Computed values

Within PBE+U, RbFePO₄ [P2₁, monoclinic] is found to have a maximum spin magnetic moment on a single atom of 3.730 μ_B.
Within SevenNet-l3i5 (machine-learned potential), Ca3HfZr2O9 [Cmmm] is found to have a lowest optical phonon frequency at Γ (imaginary shown as negative) of -170.1 1/cm.
SiGe [R3m, rhombohedral] was studied in DFT-PBE, where its V/N equals 22.1 Å3/atom.
rock-salt RbF [Fm-3m] (-1% biaxial strain in the (110) plane) was studied in PET-MAD-S 1.6 (machine-learned potential), where its strain energy per atom equals 0.818 meV per atom and its ⟨σ_∥⟩ (tension positive) equals -0.561 GPa.
Within DFT-r2SCAN, Nb₂AsP [P1, triclinic] is found to have a theoretical density of 7.234 g/cm^3, an average distance from each atom to its closest neighbor of 2.553 Å, a unit cell dimension a of 6.277 Å, a lattice constant b of 6.774 Å and a lattice constant c of 6.816 Å.
Within DFT-PBEsol, Ru₄GeC₃ [R3m, rhombohedral] is found to have a V/N of 12.4 Å3/atom.
Within DFT-PBEsol, La₂IrCuSb₄ [P4̄m2, tetragonal] is found to have a V/N of 24.4 Å3/atom.
cubic potassium metaniobate was studied in DFT-PBE, where its structural energy difference relative to the R3m form equals 14.26 meV per atom.
FeNi₃ [Cmmm, orthorhombic] was studied in MACE-MPA-0 (machine-learned potential), where its heat of formation equals -0.03 eV atom⁻¹.
Within r²SCAN+rVV10, ZrTiC₂ [C2/m, monoclinic] is found to have a density of states N(E) averaged over approximately E_F ± 0.2 eV of 0.133 states/eV per atom.
half-Heusler yttrium palladium bismuthide was studied in DFT-PBE (remark: without LO-TO splitting), where its ω_max(Γ) equals 152 1/cm.
BaPbHfZrO₆ [I4̄, tetragonal] was studied in DFT (LDA) (remark: doubtful: it includes the strain energy of another functional's geometry), where its heat of formation equals -3.32 eV atom⁻¹.
CuO2 [Fd-3m] was studied in PBE+U, where its density of states N(E) averaged over approximately E_F ± 0.4 eV equals 0.745 states/eV per atom, its spin polarization ratio near the Fermi energy equals 79.53 % and its maximum spin magnetic moment on a single atom equals 0.542 μ_B.
Within DFT-PBEsol, MgCdZnO₃ [P3m1, trigonal] (remark: doubtful: the gap is so narrow that the bands may be crossed or inverted) is found to have a calculated VBM–CBM gap of 0.05 eV.
lead hafnium oxide (PbHfO₃) [I4/m, tetragonal] was studied in DFT-PBE, where its structural energy difference relative to the Pm3̄m form equals 23.45 meV per atom.
Within r²SCAN+D4, In₂Al₃P₂As₃ [R3m, rhombohedral] (at a pressure of 8 GPa) is found to have a V/N of 21.7 Å3/atom.
Within rVV10, IrCo3Si4 [R3] is found to have a V/N of 11.8 Å3/atom.
A 2D sheet of GeSb₂Se₄ (in-plane ε_xx = ε_yy = -1.5%) was studied in rev-vdW-DF2, where its strain energy per atom equals 3.530 meV per atom and its mean in-plane stress (σ_xx + σ_yy)/2 (negative in compression) equals -1.905 N/m.
Experimentally, HfO2 (phase not stated) at ambient pressure has a band gap of 5.78 eV. ferroelectric orthorhombic hafnium(IV) oxide (at a pressure of 7.5 GPa) was studied in DFT-r2SCAN, where its calculated VBM–CBM gap equals 5.04 eV.
Within WC, K4ZnSb2 [C2221] is found to have a heat of formation of -0.44 eV atom⁻¹.
Mn₃CoNi₄ [Cmmm, orthorhombic] was studied in DFT-PBE (remark: doubtful), where its net magnetic moment μ equals 1.84 μB/atom.
cesium cadmium tribromide (CsCdBr₃) [P6₃/mmc, hexagonal] (+1.8% shear deformation between [112̄0] and [11̄00]) was studied in CHGNet 0.3.0 (machine-learned potential), where its strain energy per atom equals 0.124 meV per atom and its shear stress equals 0.061 GPa.
Within DFT-PBE, a 2D sheet of Sc₂SeTe₂ is found to have a valence band maximum below the vacuum level of 5.29 eV.
Within r²SCAN+rVV10, Sn₃Si₇ [R3m, rhombohedral] (under biaxial strain of -2.4% in the (0001) plane) is found to have a V/N of 23.2 Å3/atom.
Within DFT-PBEsol, Co2NF [R3m] is found to have a net magnetic moment μ of 0.47 μB/atom.
Measurements on Al0.5In0.5N (alloy, wurtzite, P63mc) find an optical gap of 2.56 eV (film, sputtered on sapphire, degenerate n-type 10^20-10^21 cm-3, Burstein-Moss shifted). InAlN₂ [P3m1, trigonal] (under biaxial strain of -1% in the (112̄0) plane) was studied in HSE06@PBE, where its calculated VBM–CBM gap equals 2.10 eV.
Within DFT-r2SCAN, Hf₂NbTa₂C₅ [Imm2, orthorhombic] (+2.25% shear deformation between [100] and [001]) (remark: doubtful: the k-mesh, or the interpolation on it, may be too coarse) is found to have a density of states N(E) averaged over approximately E_F ± 0.2 eV of 0.285 states/eV per atom.
Within PBE+U, CrTaO4 [Pmn21] (no spin) (remark: doubtful: it includes the strain energy of another functional's geometry) is found to have an energy referenced to the state obtained from a ferromagnetic (FM) initial guess of 2901 meV per Cr atom.
Within DFT (LDA), MgPb₄Se₂Te₃ [I4̄m2, tetragonal] (remark: doubtful: it includes the strain energy of another functional's geometry) is found to have a heat of formation of -0.31 eV atom⁻¹.
Ga₃Al₃NAs₅ [Pm, monoclinic] (+2.4% [001] uniaxial strain, lateral dimensions fixed) was studied in PET-MAD-S 1.6 (machine-learned potential), where its strain energy per atom equals 5.376 meV per atom and its applied uniaxial stress (σ > 0 for tension) equals 3.509 GPa.
PbSnPBi [R3m, rhombohedral] was studied in DFT-r2SCAN (remark: doubtful: it includes the strain energy of another functional's geometry), where its heat of formation equals 0.25 eV atom⁻¹.
Hf₃W₃Zn₄ [Amm2, orthorhombic] was studied in DFT-PBE, where its V/N equals 16.8 Å3/atom.